Computed values

We ran DFT-r2SCAN on tetragonal BaMg₂AgGa (No. 107) and found that its bare conduction-electron plasma energy E_p is 3.68 eV, its smallest eigenvalue of the unscreened plasma frequency tensor is 3.31 eV, its lowest plasmon excitation energy is 9.62 eV, its plasmonic quality factor −ε_1/ε_2 at 633 nm is 0.41, its solar absorptance α_s (opaque) is 36 % and its luminous transmittance T_lum for a 10 nm thin film is 25 %.
We ran r²SCAN+rVV10 on tetragonal NbP₂Se₈ (No. 118) and found that its computed minimum direct band gap is 1.21 eV.
When Zr4W2C3P3 (C2/c) is calculated with DFT-r2SCAN, the electric field gradient (EFG) V_zz at tungsten nuclei is 5.14 ×10²¹ V/m² and the EFG asymmetry (W) is 0.43.
When In4SbS8 (Cm) is calculated with r²SCAN+rVV10, the N(E_F) including spin-orbit coupling is 0.04 per eV per atom.
We ran r²SCAN+rVV10 on orthorhombic Ba₂GaBi₃ (No. 25) and found that its L* (CIELAB colour) is 72, its a* (CIELAB colour) is -1, its colour coordinate b* is -1 and its metric chroma C*_ab is 1.
We ran DFT-r2SCAN on monoclinic LaCuMgSe₃ (No. 11) and found that its average electron effective mass is 0.53 mₑ.
We ran DFT-r2SCAN on Ba5Ca (C2/m) and found that its worst-axis ρ_0λ is 93.3 ×10⁻¹⁶ Ω m² and its current spin polarisation P is 25 %.
We ran DFT-r2SCAN on tetragonal Ti₂TaSb (No. 123) and found that its magnetic moment is 0.07 Bohr magnetons per atom.